Simulation summary

r2SCAN+rVV10 predicts that olivine-type CaYbInS₄ has an effective hole mass parallel to b of 1.1 m_0, a m*_h,∥c of 1.3 m_0 and an a-axis hole mass m_h,a of 2.8 m_0.

r2SCAN+rVV10 gives RbCrP₂Se₃S₄ in #5 an effective hole mass parallel to b of 3.5 m_0, an effective mass of holes at an angle of 3° to [101] of 6.6 m_0 and an effective mass of holes at an angle of 20° to [101̄] of 7.7 m_0.